1. In₂Ga₄ScAlO₁₂ (P1): DFT-r2SCAN (remark: doubtful: it includes the strain energy of another functional's geometry) energy of mixing from InGa2AlO6 and InGa2ScO6 in the Cm structure 1.491 meV/atom